Calculated properties

Task: estimate the WC result for Au substituting for Nb in AlB2-type NbB2 (P6/mmm) (1 in 8) (remark: doubtful: it includes the strain energy of another functional's geometry).
Answer: substitution energy 5.78 eV

Task: estimate the r²SCAN+D3(BJ) result for Sc-site Cd in ScInGaN3 (Cc) (1 in 6).
Answer: substitution energy 6.13 eV